Calculated properties

Ba3Bi3LiO12Sr [R-3m] | MACE-MPA-0+D3(BJ) (machine-learned potential) (remark: doubtful: the cell and its end members may not have kept one structure) | enthalpy of mixing ΔH_mix from the Im-3m end members LiBa4Bi3O12 and LiSr4Bi3O12: -0.778 meV atom⁻¹